Calculated properties

Within HSE06 ΔSCF on r2SCAN+rVV10 geometries, a Cl atom (bonded to Si, and to Hf of the surface) of intact adsorbed Si2Cl6 on clean monoclinic HfO2(001) slab (θ = 0.95 nm⁻²) (remark: its lab check passed, but had no case like this; the surface is metastable, as it has a lower form; at best metastable, as a reacted form is lower) is found to have an E_B(Cl 2p3/2) (adsorbate-free surface E_vac = 0, calibrated to one experimental line) of 205.22 eV.
Within HSE06 ΔSCF on r2SCAN+rVV10 geometries, a Cl atom (in ClH2Si; bonded to Si) of reacted SiH2Cl2 (split into ClFH2Si (with F from the slab, with no bond to the surface) and Cl (on Zn)) on fluorinated wurtzite ZnO(10-10) (F coverage 11.9 nm⁻²) (θ = 0.75 nm⁻²) (remark: its lab check passed, but had no case like this; the surface is metastable, as it has a lower form; other products may be lower) is found to have an E_B(Cl 2p3/2) (adsorbate-free surface E_vac = 0, calibrated to one experimental line) of 206.30 eV.